Crystal	Space group	Case	Functional	Remark	Result
AlInPSb	No. 156	-	DFT-r2SCAN	-	average DOS within approximately ±0.4 eV of the Fermi level 0.059 states/eV per atom
Pt5Au	P4/mmm	Al substituting for Pt (site 3 of 3), 1 in 20	DFT-PBEsol	-	substitution energy E_sub -2.8 eV
NaAg3S2	Fd-3m	Ni substituting for Ag, 1 in 12	DFT-r2SCAN	-	net spin magnetisation per cell 1 μB; maximum local spin moment 0.873 μB
C5Ge3Pb4Si4	No. 44	-	DFT (LDA)	doubtful: it includes the strain energy of another functional's geometry	ΔHf 0.6 eV atom⁻¹
Al2InPSb2 (11-20) surface	No. 156	8.5 Å thick layer	DFT-HSE06	-	γ_surf 0.4 J m-2
pyrite-type O2Sn	No. 205	Mg_{Sn}, 1 of 16 replaced	DFT-PBEsol	-	substitution energy E_sub 1.7 eV
Al4Si (110) surface	No. 87	13.2 Å thick layer	DFT-HSE06	doubtful: it includes the strain energy of another functional's geometry	γ_surf 1.0 J m-2
Y8InSn5	I-4	neutral Y-on-Sn antisite (site 2 of 2), 28-atom cell, from the pure elements	DFT-r2SCAN	-	formation energy E_f 3.7 eV